Simulation summary

According to MS1, tetragonal cesium nickel bromide (Cs$_{2}$NiBr$_{5}$) (space group I4mm, tetragonal) has a volume of 39.9 Å³ per atom.